Simulation summary

Task: estimate the r2SCAN+rVV10 result for the reaction O-Sn(NMe2)3* + N2H4 → O-Sn(NMe2)2(NHNH2)* + HNMe2 (co-reactant's ligand exchange; following O-H* + Sn(NMe2)4 → O-Sn(NMe2)3* + HNMe2; the grafted Sn is bonded to one O of the surface) on α-cristobalite SiO2(101) with 4.9 single silanols per nm² (1.63 nm² cell) (remark: not checked against measurements).
Answer: adsorption energy before reaction (negative if bound) -0.96 eV, reaction energy (from the separated reactants to the separated products) -0.08 eV, reaction energy (from the separated reactants to the separated products, at the best site found) -0.22 eV, reaction energy (from the separated reactants to the adsorbed products, before desorption) -0.90 eV and desorption energy of the gaseous product 0.81 eV